First-principles data

[PBE] rhombohedral Sb (R-3m), +2% biaxial strain in the (0001) plane: E(ε) − E(0) = 6.809 meV per atom, average in-plane stress (tensile positive) = 1.728 GPa
[PBE] Cd2SeTe (R3m), +2.4% biaxial strain in the (0001) plane, other dimensions held: E(ε) − E(0) = 10.10 meV per atom, average in-plane stress (tensile positive) = 1.940 GPa